wurtzite GaN (P63mc), Fe on Ga's site next to Si on Ga's site, charge +1, spin 5/2, about C1 symmetry, nucleus: Ga with 4 N at 1.94 to 1.96 Å, 3.2 Å from the atom with the most spin by HSE06 hybrid DFT (remark: the isotropic part lacks core polarization) -> principal value of A(⁶⁹Ga) closest to zero 4.58 MHz, ⁶⁹Ga A-tensor eigenvalue of intermediate magnitude 5.29 MHz, largest-magnitude principal value of the ⁶⁹Ga hyperfine tensor 7.99 MHz